Computed values

With rev-vdW-DF2, we obtain for WSn2S6 in C2/m (+2% uniaxial strain parallel to [010]) a density of states within about 0.2 eV of the Fermi level of 0.485 states/eV per atom, an energy relative to the unstrained cell of 2.336 meV/atom and a uniaxial stress, positive in tension of 1.878 GPa.
Calculations on NbSnPtTe6 in R3 with HISS+SOC yield a density of states within about 0.2 eV of the Fermi level of 0.350 states/eV per atom.
With LDA, we obtain for YGe2 in I4_1/amd (lattice parameters set to YSi2 values) a density of states within about 0.2 eV of the Fermi level of 0.346 states/eV per atom.
With WC, we obtain for Hf6PtAl2 in P-62m a density of states within about 0.2 eV of the Fermi level of 0.880 states/eV per atom.
With rMS-RPBEl, we obtain for TaRhCoZn in F-43m a density of states within about 0.2 eV of the Fermi level of 0.382 states/eV per atom, a mean Fermi velocity of 3.317 10⁵ m/s, a spin polarisation near the Fermi level of 93.37 % and a largest spin moment on one atom of 1.143 μB.
Calculations on Ni3In2Se2 shandite ((0001) plane strained biaxially by +1%) with r2SCAN yield a density of states within about 0.2 eV of the Fermi level of 0.510 states/eV per atom, an energy relative to the unstrained cell of 1.338 meV/atom and a mean in-plane stress, positive in tension of 1.346 GPa.
With HSE06, we obtain for InBNSb in P3m1 a density of states within about 0.2 eV of the Fermi level of 0.182 states/eV per atom.
Calculations on B2 RhIn ((110) plane strained biaxially by +0.5%) with r2SCAN+rVV10 yield a density of states within about 0.2 eV of the Fermi level of 0.574 states/eV per atom, a mean Fermi velocity of 3.929 10⁵ m/s, an energy relative to the unstrained cell of 0.456 meV/atom and a mean in-plane stress, positive in tension of 1.103 GPa.
Calculations on α-diplatinum silicide (-1% uniaxial strain parallel to [110]) with LDA yield a density of states within about 0.2 eV of the Fermi level of 0.244 states/eV per atom and a mean Fermi velocity of 10.83 10⁵ m/s.
With optB88-vdW, we obtain for ordered MnSe0.5Te0.5 in P3m1 (remark: not the ground state) a density of states within about 0.2 eV of the Fermi level of 0.717 states/eV per atom, a mean Fermi velocity of 1.247 10⁵ m/s, a spin polarisation near the Fermi level of -71.14 % and a largest spin moment on one atom of 4.334 μB.
Calculations on CuFeSb in P4/nmm with PBEsol yield a density of states within about 0.2 eV of the Fermi level of 0.539 states/eV per atom, a spin polarisation near the Fermi level of -15.68 %, a shear modulus (Hill average) of 49.16 GPa, a Young's modulus (Hill average) of 129.1 GPa, an elastic constant C11 of 166.1 GPa and an elastic constant C12 of 100.3 GPa.
With PBEsol, we obtain for AuCuIn2 in P-6m2 a density of states within about 0.2 eV of the Fermi level of 0.372 states/eV per atom.
Calculations on platinum (Pt) in R-3m ((0001) plane strained biaxially by -2%) with PBEsol yield a density of states within about 0.2 eV of the Fermi level of 1.596 states/eV per atom, a mean Fermi velocity of 4.132 10⁵ m/s, an energy relative to the unstrained cell of 17.25 meV/atom and a mean in-plane stress, positive in tension of -10.22 GPa.
Calculations on MnPd4Cu3Ni in Fmm2 (at 4 GPa) with PBEsol yield a density of states within about 0.2 eV of the Fermi level of 0.639 states/eV per atom, a spin polarisation near the Fermi level of -3.28 % and a largest spin moment on one atom of 3.516 μB.
With PBEsol, we obtain for La5CSe4 in I4 a density of states within about 0.2 eV of the Fermi level of 0.492 states/eV per atom, a shear modulus (Hill average) of 39.81 GPa, a Young's modulus (Hill average) of 101.7 GPa, an elastic constant C11 of 162.7 GPa, an elastic constant C12 of 46.86 GPa and an elastic constant C13 of 25.27 GPa.
Calculations on 1T-zirconium ditelluride (-2% uniaxial strain parallel to [11-20]) with v2-sregTM yield a density of states within about 0.2 eV of the Fermi level of 0.289 states/eV per atom and a mean Fermi velocity of 4.310 10⁵ m/s.